DFT results

We ran PBE0 on In5Ga3Te2Se2S4 (P3m1) (remark: doubtful: it includes the strain energy of another functional's geometry) and found that its E_mix (ref. In₄TeSeS₂ and Ga₄TeSeS₂, both P3m1) is 17.06 meV atom⁻¹.